Simulation summary

gaseous Co(acac)(C2H4), name: (acetylacetonato)(ethylene)cobalt; G0W0@ωB97X-D3(BJ)//ωB97X-D3(BJ) (remark: not checked against measurements); binding energy of the occupied level numbered 25 from the HOMO, degenerate sets counted once 13.9 eV; binding energy of the occupied level numbered 26 from the HOMO, degenerate sets counted once 14.2 eV; binding energy of the occupied level numbered 27 from the HOMO, degenerate sets counted once 14.2 eV; binding energy of the occupied level numbered 28 from the HOMO, degenerate sets counted once 14.4 eV; binding energy of the occupied level numbered 29 from the HOMO, degenerate sets counted once 14.7 eV; binding energy of the occupied level numbered 30 from the HOMO, degenerate sets counted once 14.7 eV
gaseous MnCp(CO)(PH3), name: carbonyl(cyclopentadienyl)(phosphine)manganese; G0W0@ωB97X-D3(BJ)//ωB97X-D3(BJ) (remark: not checked against measurements; a ground state's spin is unsure); binding energy of the occupied level numbered 25 from the HOMO, degenerate sets counted once 22.4 eV; binding energy of the occupied level numbered 26 from the HOMO, degenerate sets counted once 26.8 eV; binding energy of the occupied level numbered 27 from the HOMO, degenerate sets counted once 33.0 eV